PBEsol gives a neutral native zinc interstitial (Zn_i) in Mg3S4Zn (Pm-3m, #221) (32-atom cell, from the pure elements) (remark: doubtful: it includes the strain energy of another functional's geometry) a defect formation enthalpy ΔHf of 1.52 eV.

revTPSS gives substitutional zinc on the aluminum site (Zn_Al) (site 1 of 3) in Al2O3 (R-3, #148) (1 in 16) (remark: doubtful: it includes the strain energy of another functional's geometry) a ΔE_sub of 6.43 eV.

PBEsol predicts that Al3AuLa (I4mm, #107) (remark: doubtful: it includes the strain energy of another functional's geometry) has a formation energy of -0.67 eV per atom.

PBEsol gives a neutral tantalum monovacancy (V_Ta) in N5Nb2Ta2Ti (I4/mmm, #139) (50-atom cell) a N(E) within ~0.4 eV of EF of 0.391 states/eV per atom.

SevenNet-l3i5 (machine-learned potential) gives AlInO8Sc2Zn2 (Cm, #8) (remark: doubtful: the cell and its end members may not have kept one structure) a ScZnInO4–ScZnAlO4 mixing energy (R3m endmembers as reference) of -11.00 meV atom⁻¹.

PBE gives the Mo3NbW2 (010) surface (Amm2, #38) (9.0 Å film) an average distance from each atom to its closest neighbor of 2.695 Å, a z_max − z_min of the slab's atomic positions of 6.860 Å and a shortest interatomic contact of 2.643 Å.

PBEsol+D3 gives the (110) surface of chalcopyrite CuInS2 (I-42d) (3.9 Å film) a valence band maximum below the vacuum level of 5.49 eV. When CuInS2 (I-42d) is measured, the ionisation energy is 5.05 eV.

HSE06+D3(BJ) predicts that sellaite (F2Mg) has a calculated band gap of 9.33 eV. In the lab, it shows an optical gap of 11.8 eV (single crystal, approximate one-photon absorption edge).

HSE06@PBE predicts that beta-NaFeO2-type MgN2Si has a calculated band gap of 5.51 eV. Measurements on MgN2Si (Pna21) find a band gap of 5.6 eV (X-ray emission and absorption).

HSE06@PBE predicts that the GaInN2 (010) surface (Pmc21, #26) (17.7 Å film) has an EA of 4.57 eV.

PBE predicts that scheelite-type CaMoO4 has a unit cell dimension a of 5.289 Å and a c of 11.57 Å. As measured, it has a = 5.24, c = 11.46 Å (H0_4).

PBE+D3(BJ) gives P substituting for Se (site 3 of 4) in HfZrTi2Se8 (P2/m) (1 in 16) a unit cell dimension a of 6.226 Å, a length of lattice vector b of 3.593 Å, a c of 11.79 Å, an average nearest-neighbor distance at the 3-coordinate dopant site of 2.548 Å and a volumetric strain based on volume per atom of -1.629 %.

PBEsol gives the Hf2SiSn (010) surface (P21/m, #11) (5.9 Å film) a N(E) within ~0.2 eV of EF of 0.450 states/eV per atom.

PBE gives the neutral fluorine interstitial (F_i) in Ca3Cl2Cu2O4 (I4/mmm, #139) (44-atom cell) a N(E) within ~0.4 eV of EF of 0.161 states/eV per atom.

PBE0+D3(BJ)-ATM gives In5P4As (R3m) a calculated band gap of 1.44 eV.

PBE+U gives the wurtzite OZn (10-10) surface (P63mc, #186) (8.4 Å film) an EA of 4.63 eV. When it is measured, the electron affinity is 4.6 eV (single crystal, (10-10) face, sputtered and annealed, extrapolated to time zero after annealing, ARUPS).